We ran DFT (PBEsol) on the band of the bend of SiH bonded to three Si (8 modes per cell) beside the reacting site before the step GeCl4(g) → GeCl3* + Cl* (at two bonded surface atoms (bare Si and bare Si)) on otherwise H-terminated Si(110) (cell covering 1.3 square nanometres) (remark: not checked against measurements; rough, from few k-points) and found that its I_IR per cell (in-plane, x + y) is 2200 km/mol.
We ran r2SCAN on HSE06 geometries on the oxygen-magnesium pair (O_{C}–Mg_{C}) in C (#227) (charge +1, spin 3/2, about Cs symmetry, nucleus: C with 3 C at 1.49 to 1.50 Å and 1 Mg at 2.35 Å, with the most spin) (remark: the ground state is unsure; in a test radical the isotropic part was over 25% off the all-electron value) and found that its carbon-13 contact hyperfine coupling is 61.8 MHz and its anisotropic ¹³C HFC A_aniso (A∥ = A_iso + 2A_aniso) is 26.2 MHz.
When Rh on Mg's site in MgO (Fm-3m) (in its lowest form at each charge) is calculated with hybrid DFT (HSE06) (remark: the supercell may bias an open shell's anisotropy; not checked against measurements), the diagonal component of the isotropic elastic dipole tensor, P_11 = P_22 = P_33 (charge state -1, E_F at VBM, positive for lattice expansion) is 9.4 eV.
We ran r2SCAN on r2SCAN+rVV10 geometries on an O atom (bonded to Ru, and to 2 In of the surface) of intact adsorbed RuO4 on bare In0.5Ga0.5As(110) (coverage 0.69 per nm²) (remark: the alloy is an ordered stand-in; a bond of the surface opens; less sure, as electrons probably drifted into a level that the hole pulls down) and found that its Bader charge on core-ionised O, counting the hole's positive charge is -0.73 e and its Bader electrons gained by the adsorbate upon core-hole creation (overestimates the charge transfer) is 0.64.
We ran HSE06 on r2SCAN geometries on an O atom (neighbours Ga at 1.87 Å (which has 3 O), Zn at 1.92 Å (4 O), Zn at 2.04 Å (5 O), In at 2.43 Å (6 O); 2.78 Å from the defect) at an O vacancy holding one H (charge 0; as H on metal; the missing O was bonded to 1 In, 1 Ga and 1 Zn; nearest metals Zn at 1.7 Å, Ga at 1.8 Å, In at 2.3 Å, Zn at 3.4 Å and Zn at 3.5 Å) in amorphous In-Ga-Zn-O (In:Ga:Zn = 5:1:6) (remark: a learned potential made the glass; it may ionize in a larger cell; this form is never the stable one in HSE06) and found that its s contribution to the local spin moment in the PAW sphere is 0.004 electrons and its n_p↑ − n_p↓ within the atomic PAW sphere is 0.052 electrons.
We ran RPBE on r2SCAN geometries on substitutional gallium in Re (#194) (remark: not checked against measurements) and found that its dissolution energy of Ga, referenced to bulk Ga is 0.43 eV.
When the first transition state in the aqueous cleavage of the Si-O bond of Si(C2H5)(CH3)2-OSiH3 (a cluster model of a silylated oxide or low-k film) by HF2⁻ (3 further explicit waters, etchant at 1 mol/L, associative path; at this point: Si-F forms) is calculated with B3LYP-D4/C-PCM, the length of the Si–O bond to the leaving group is 1.816 Å, the imag. freq. (abs. value) is 103 cm^-1, the bond-forming Si–F distance is 2.209 Å and the angle of the bond being formed to the leaving-group bond is 179 °.
We ran r2SCAN+rVV10 on the removal of one surface atom as GeF(g) on germanium (100)-(2×1) with a single chlorine on each dimer atom, after 4.7 Cl per nm² are replaced by fluorine (simulation cell with a 1.28 nm² cross-section parallel to the surface) (remark: not checked against measurements; an upper bound) and found that its minimum removal energy over the sites sampled, any ligands coming from the surface is 4.36 eV.
We ran PBE0-D3(BJ)//ωB97X-D3(BJ) on the gas-phase oxygen atom transfer (OAT) reaction of Pt(CH₂CHCH₂)₂ with N₂O forming PtO(CH₂CHCH₂)₂ and N₂ (remark: the same calculation in ωB97M-V missed its lab check on transition metals' reaction enthalpies; a species has a lower, rearranged form) and found that its Δ_rH(298 K) is 34.7 kJ/mol.
We ran DFT (PBEsol) on polar orthorhombic ZrO₂ (space group Pca2_1) with 3.12% of the cations replaced by Al and 1.56% of the anions replaced by H (zero stress, one Zr₃₁AlO₆₃H SQS supercell, coherent switching, oxygen moving across the cation planes, Pbcm pathway) (remark: not checked against measurements) and found that its barrier height for polarization switching is 131.6 meV per formula unit, its energy difference between the reversed and initial states at fixed dopant positions is 15.8 meV per formula unit and its c-axis spontaneous polarization, half the polarization change on switching is 69.1 μC/cm².
We ran rev-vdW-DF2 on Ni(CH2CHCH2)Cp adsorbed on Al/Ni-terminated NiAl(110) precovered with 2.1 CH3CH(CH2)CH3 per nm² (0.94 nm² of surface per periodic cell) and found that its longest nickel-carbon bond length in the adsorbate is 2.15 Å and its d_max(C-C) within the adsorbate is 1.45 Å.
When Li on W's site in W2C (P-31m) is calculated with DFT (r2SCAN) (remark: not checked against measurements), the Li impurity formation energy, referenced to bulk Li and bulk W is -0.26 eV.